Computed values

We ran r²SCAN on Al4Ga3Ag (Imm2) and found that its EFG Vzz (Ag) is -2.31 ×10²¹ V/m² and its EFG asymmetry (Ag) is 0.86.